With PW91, we obtain for the (111) surface of cubic K2PtBr6 (Fm-3m) (17.3 Å film) (remark: doubtful: it includes the strain energy of another functional's geometry) a surface energy of 0.0 J m⁻². With GGA-PBEsol, we obtain for a substitutional Ga impurity at the Si site in ScYSi2O7 (C2) (1 in every 6 substituted) (remark: doubtful: it includes the strain energy of another functional's geometry) a substitution energy of 5.7 eV. With BLYP, we obtain for a (010)-oriented AgAu2Pt3 surface (Amm2) (slab thickness = 6.9 Å) a near-Fermi-level density of states (DOS, window half-width ≈ 0.2 eV) of 0.658 states/eV per atom. Calculations on a (010)-oriented Ni2GeSi surface (Pmn2_1) (slab thickness = 16.0 Å) with GGA-PBE yield a surface energy of 1.6 J m⁻². Calculations on a (010)-oriented Ga5As4Sb surface (Cm) (slab thickness = 6.1 Å) with HSE06@PBE yield an electron affinity (EA) of 4.5 eV. With LDA, we obtain for Ti3ZrSr4O12 (Im-3m) (remark: doubtful: it includes the strain energy of another functional's geometry) a heat of formation of -3.6 eV/atom. With SCAN, we obtain for a neutral O vacancy (3-fold site) in Zr2PbBaO6 (Amm2) (30-atom host supercell) a computed largest energy gap near the Fermi level of 1.551 eV. Calculations on Zn substituting for Al in GaAlPSb (R3m) (1 in 7) with GGA-PBE (remark: doubtful) yield a substitution energy of 0.1 eV. With PBE+D3(BJ), we obtain for a two-dimensional (2D) nanosheet of Ga2SeS (P3m1) (2 layers thick) a computed Eg^dir of 1.720 eV. With r2SCAN+D3(BJ), we obtain for a two-dimensional (2D) nanosheet of Sn2S3Se (C2/m) (number of layers: 1) an electron affinity (EA) of 5.2 eV. Calculations on a substitutional B impurity at the Ge site (site 3 of 4) in Ge2Si (P-1) (1 in every 16 substituted) with AM05 (remark: doubtful) yield a substitution energy of 0.9 eV. With GGA-PBEsol, we obtain for a substitutional As impurity at the Si site in CaSrSi (Pnma) (x_As = 12.5%) a length of lattice vector a of 7.937 Å, a unit-cell parameter b of 4.876 Å, a c of 9.047 Å, an average nearest-neighbor distance at the 9-coordinate dopant site of 3.276 Å and a volumetric strain based on volume per atom of -0.484 %. With MEAM (force field), we obtain for a (11-20)-oriented Al2Ni3Ti surface (P-3m1) (slab thickness = 8.2 Å) a surface energy of 1.9 J m⁻². With GGA-PBEsol, we obtain for a (001)-oriented rutile titanium dioxide surface (P4_2/mnm) (slab thickness = 7.4 Å) (remark: doubtful: it includes the strain energy of another functional's geometry) a surface energy of 1.8 J m⁻². As measured, TiO2 (rutile, P42/mnm) has a mean surface energy of 2.2 J/m² (calorimetry). With GGA-PBE, we obtain for a slab cut parallel to the (110) plane of RuAl (ruthenium aluminide) (thickness of about 11 Å, with substitution of the outermost Al by Si) an E_vac − EF of 4.8 eV. With GGA-PBEsol, we obtain for VS2 (vanadium disulfide) (P4_2/mnm) a volume per atom of 17 Å³/atom. With r²SCAN, we obtain for Nb3S4 (P6_3/m) a near-Fermi-level density of states (DOS, window half-width ≈ 0.4 eV) of 0.423 states/eV per atom. With r²SCAN, we obtain for a substitutional As impurity at the Ge site (site 5 of 15) in SnGe15 (P3m1) (1 in every 45 substituted) a length of lattice vector a of 4.053 Å, a c of 26.64 Å, an average nearest-neighbor distance at the 4-coordinate dopant site of 2.522 Å and a volumetric strain based on volume per atom of 0.470 %. Calculations on a substitutional Bi impurity at the S site in a sheet of WSSe (1 in every 12 substituted) with HSE06 (remark: doubtful: the k-mesh, or the interpolation on it, may be too coarse) yield a computed largest energy gap near the Fermi level of 1.434 eV. With PW91, we obtain for a substitutional P impurity at the C site (site 2 of 2) in NbTaC (Cm) (x_P = 16.7%) a near-Fermi-level density of states (DOS, window half-width ≈ 0.4 eV) of 0.411 states/eV per atom. Calculations on a slab cut parallel to the (11-20) plane of Al2Ga3Sb5 (around 9 Å thick, {110} surface in the parent cubic setting, substitutional P on the outermost Sb sites) with GGA-PBE yield an ionization potential of 5.0 eV. Calculations on a substitutional Ge impurity at the Pb site in SiPb (P6_3mc) (1 in every 18 substituted) with revTPSS (remark: doubtful: it includes the strain energy of another functional's geometry) yield a substitution energy of -0.8 eV. Calculations on Na2MnZnSb2 (P-4m2) with GGA-PBE yield a computed largest energy gap near the Fermi level of 0.373 eV and a computed energy of the lowest unoccupied state relative to the highest occupied state of 0.373 eV. Calculations on a (11-20)-oriented NiHI surface (P6_3/mmc) (slab thickness = 4.4 Å) with vdW-DF yield an E_vac − EF of 5.0 eV.